Computed values

Compound	Space group	Theory	Reciprocal screening length [Å⁻¹]
AsS2Sb2	C2/m	a fit to the RPA's screening (on r²SCAN's bands)	1.23